Calculated properties

formula  space group  system  functional  remark  result
WTaS₂Se₂  P6̄m2, #187  -  rev-vdW-DF2  -  DOS near EF (about ±0.4 eV) 0.365 states/eV per atom
PdSe  P3̄m1, #164  neutral vacancy on the Pd sublattice, cell size N_atoms = 36  PBEsol  -  DOS near EF (about ±0.4 eV) 0.548 states/eV per atom
MgAl  Pmma, #51  -  PBEsol  -  DOS near EF (about ±0.4 eV) 0.398 states/eV per atom; highest Γ-point phonon frequency of the simulation cell 307.4 cm^-1; enthalpy of mixing ΔH_mix with respect to pure P63/mmc magnesium and P63/mmc aluminum 0.870 meV/atom
MnFe₂Co₄Ni₅  Pmmm, #47  substitutional Cu impurity at the Co site (next to 4 Fe and 8 Ni), with 12.5% copper  r2SCAN  -  DOS near EF (about ±0.4 eV) 0.682 states/eV per atom; spin polarization near the Fermi level -53.59 %; total spin magnetic moment of the cell 37.05 μB; largest local spin magnetic moment μ_spin 3.255 μB
In₂GaAs₂Sb  P3m1, #156  neutral vacancy on the Sb sublattice, cell size N_atoms = 24  PBEsol  -  DOS near EF (about ±0.4 eV) 0.187 states/eV per atom
HfTaTi₂O₈  Cmm2, #35  -  r2SCAN  doubtful  DOS near EF (about ±0.4 eV) 0.301 states/eV per atom; spin polarization near the Fermi level 80.93 %
TiTaNbC₃  P3̄m1, #164  -  PBE  -  DOS near EF (about ±0.4 eV) 0.315 states/eV per atom
CuZnO2  R3m  In substituting for Zn, 25% In  MS2  -  DOS near EF (about ±0.4 eV) 0.461 states/eV per atom
CsCl-type MnHg  -  neutral antisite Mn on the Hg sublattice, cell size N_atoms = 32  PW91  -  DOS near EF (about ±0.4 eV) 0.634 states/eV per atom; spin polarization near the Fermi level -8.31 %; total spin magnetic moment of the cell 3.775 μB; largest local spin magnetic moment μ_spin 4.046 μB
TiWAl₆  C2/m, #12  neutral H at an interstitial site, cell size N_atoms = 24  revPBE  -  DOS near EF (about ±0.4 eV) 0.313 states/eV per atom
δ′-Ti₂N  I4₁/amd, #141  -  WC  -  DOS near EF (about ±0.4 eV) 0.461 states/eV per atom
WMoN2  P-6m2  O substituting for N, under +1% of biaxial strain in the (0001) plane, 25% O  PBE  -  DOS near EF (about ±0.4 eV) 0.584 states/eV per atom
TaSiC₂  P3m1, #156  substitutional P impurity at the C site (next to 3 Si and 1 Ta), with 25% phosphorus  SCAN  doubtful: the average over energy may be far from the value at the Fermi level itself, and can even change the other way  DOS near EF (about ±0.4 eV) 0.283 states/eV per atom
NbMo₃S₈  Pmm2, #25  neutral antisite Nb on the Mo sublattice (site 3 of 3), cell size N_atoms = 24  PBE  doubtful  DOS near EF (about ±0.4 eV) 0.361 states/eV per atom
Nb2MoSi6  C222  Ta substituting for Nb, 12.5% Ta  PBEsol  -  DOS near EF (about ±0.4 eV) 0.323 states/eV per atom
TiIrO4  Cmmm  -  LDA  -  DOS near EF (about ±0.4 eV) 0.346 states/eV per atom
Ta₂NbC₃  P6̄m2, #187  substitutional O impurity at the C site (next to 2 Nb and 3 Ta), 1 out of 18  r2SCAN  -  DOS near EF (about ±0.4 eV) 0.427 states/eV per atom
NaZrAl₄  Pm, #6  substitutional In impurity at the Al site (site 1 of 4), 1 out of 16  PBEsol  -  DOS near EF (about ±0.4 eV) 0.480 states/eV per atom
NiCu₃  C2/m, #12  -  LDA  doubtful: the average over energy may be far from the value at the Fermi level itself, and can even change the other way  DOS near EF (about ±0.4 eV) 0.522 states/eV per atom
TaMoS2Se2  P3m1  neutral Se-on-Mo antisite, 24-atom cell  PBE+D3(BJ)  -  DOS near EF (about ±0.4 eV) 0.497 states/eV per atom
W  Im-3m  Nb substituting for W, 3.12% Nb  PBEsol  doubtful: the k-mesh, or the interpolation on it, may be too coarse  DOS near EF (about ±0.4 eV) 0.458 states/eV per atom
Ti₆C₅N  C2/m, #12  substitutional As impurity at the C site (site 1 of 3), 1 out of 15  PBE  -  DOS near EF (about ±0.4 eV) 0.225 states/eV per atom
Hf3ZrN4  I4/mmm  -  r2SCAN  -  DOS near EF (about ±0.4 eV) 0.298 states/eV per atom
AuSb₂  Pa3̄, #205  -  r2SCAN  -  DOS near EF (about ±0.4 eV) 0.382 states/eV per atom